DFT results

When Ni7PtSn8 (space group P-3m1) is calculated with SevenNet-0 (machine-learned potential), the enthalpy of formation is -0.3 eV atom⁻¹.